{"formula": "TiTe (titanium(II) telluride)", "sg": "P4/nmm, tetragonal", "case": "isolated sheet, 3-layer", "xc": "rVV10", "density of states within about 0.2 eV of the Fermi level [states/eV per atom]": 0.901}
{"formula": "ordered Ta0.5Nb0.5N", "sg": "P3m1, trigonal", "case": "O-on-N substitution (O_N) (site 3 of 8), 12.5% O substitution", "xc": "DFT-PBEsol", "density of states within about 0.4 eV of the Fermi level [states/eV per atom]": 0.280}
{"formula": "CsTlTeSe2 (0 1 0) surface", "sg": "C2/m, monoclinic", "case": "8.1 Å thin film", "xc": "DFT-HSE06", "theoretical smallest direct gap [eV]": 0.638}
{"formula": "Ba3SrNb2O9", "sg": "P-3m1", "case": "Sc substituting for Ba (12-fold site), 1 in 9", "xc": "r2SCAN+D3(BJ)-ATM", "theoretical widest gap near the Fermi level [eV]": 3.096, "theoretical gap between filled and empty levels [eV]": 0.000}
{"formula": "CaCo2P2", "sg": "P3221, trigonal", "xc": "evGW@r2SCAN", "theoretical widest gap near the Fermi level [eV]": 0.622, "theoretical gap between filled and empty levels [eV]": 0.622}
{"formula": "CrCuAl", "sg": "P4/nmm", "case": "(110) surface, 8.3 Å film", "xc": "HSE12s", "work function [eV]": 4.97}
{"formula": "LiMnAsO5", "sg": "P-1, triclinic", "case": "neutral missing Li atom (v_Li), 32-atom host supercell, chemical potentials taken from the elemental phases", "xc": "DFT-PBEsol", "formation energy [eV]": 4.45}
{"formula": "Y3MoC3", "sg": "Cmcm, orthorhombic", "xc": "optB86b-vdW", "density of states within about 0.4 eV of the Fermi level [states/eV per atom]": 0.427}
{"formula": "Hf4ZrRh", "sg": "P4/mmm", "xc": "PET-OMat-S (machine-learned potential)", "elastic constant C44 [GPa]": 58.65, "Poisson's ratio (Hill average)": 0.320, "longitudinal speed of sound in a polycrystal [km/s]": 3.713, "transverse speed of sound in a polycrystal [km/s]": 1.912, "elastic Debye temperature [K]": 231.8}
{"formula": "Hf2MoGa5", "sg": "I4/mmm, tetragonal", "case": "neutral Ga antisite on the Mo site (Ga_Mo), 32-atom supercell", "xc": "DFT-PBEsol", "density of states within about 0.4 eV of the Fermi level [states/eV per atom]": 0.409}
{"formula": "Sc3NiAl3Si2", "sg": "P-62m, hexagonal", "xc": "vdW-DF2", "density of states within about 0.2 eV of the Fermi level [states/eV per atom]": 0.484}
{"formula": "RbSb", "sg": "P21/c", "case": "(010) surface, 17.9 Å film", "xc": "DFT-r2SCAN", "surface energy [J/m²]": 0.35}